LDA gives tetragonal OPtTe (space group P4/nmm) (on the lattice of NiTeO) an electronic density of states near the Fermi level (within about 0.4 eV) of 0.524 states/eV per atom.

r2SCAN+D3(BJ) predicts that monoclinic Hf3O2Sn (space group C2/m) has an electronic density of states near the Fermi level (within about 0.4 eV) of 0.353 states/eV per atom.

PBEsol gives BaY2Se3 (space group P-3m1) (P3m1 order with 17% unlike pairs) an electronic density of states near the Fermi level (within about 0.4 eV) of 0.387 states/eV per atom.

HSE06+D3(BJ) gives CdGeTeO6 (space group P-31m) (-1% biaxial strain in the (0001) plane) an electronic density of states near the Fermi level (within about 0.4 eV) of 0.441 states/eV per atom.